An O atom (bonded to 1 In, 1 Ga and 1 Zn; 3.18 Å from the defect) at an O vacancy holding two H (charge +2; as one H on metal and a hydroxyl; the missing O was bonded to 3 In and 1 Zn; nearest metals In at 2.1 Å, In at 2.1 Å, In at 2.6 Å, Zn at 2.7 Å and Ga at 3.2 Å) in amorphous phase of InGaZnO4 (3 K/ps quench) was studied in LAK on r2SCAN geometries (remark: such values missed their lab check; a learned potential made the glass), where its C_Q(¹⁷O) equals 4.01 MHz.